DFT results

With r2SCAN+rVV10, we obtain for Lu8B18O27Cl24 [R3] a theoretical band-gap energy of 4.49 eV.
With r2SCAN+rVV10, we obtain for Li3FeF6 [R-3] a theoretical band-gap energy of 2.69 eV.
With HSE, we obtain for Cs3SbBr6 [R-3] a theoretical band-gap energy of 3.74 eV.
Calculations on CsMgH3 [R-3m] with HSE yield a theoretical band-gap energy of 3.45 eV.
With GGA-PBE, we obtain for UIrSn [P-62m] a theoretical band-gap energy of 0.00 eV.
Calculations on Pb3Ta4O13 [R3m] with r²SCAN yield a theoretical band-gap energy of 3.47 eV.
With r²SCAN, we obtain for Pt2InAl2 [P63/mmc] a theoretical band-gap energy of 0.00 eV.
Calculations on BaH2 [P42/mnm] (start: HSE06) with GW (G₀W₀@HSE06) yield a theoretical band-gap energy of 4.64 eV.
Calculations on skutterudite ThOs4As12 with r²SCAN yield a theoretical band-gap energy of 0.58 eV.
Calculations on ScNiP [F-43m] with HSE yield a theoretical band-gap energy of 0.89 eV.
Calculations on MgZr2H6 [P-3m1] with r²SCAN yield a theoretical band-gap energy of 0.00 eV.
Calculations on La3P2S [I4/mmm] with r²SCAN yield a theoretical band-gap energy of 0.00 eV.